First-principles data

r2SCAN+rVV10 gives Tl2CdInTe5 (space group Imm2) a net magnetic moment μ of 0.00 Bohr magnetons per atom.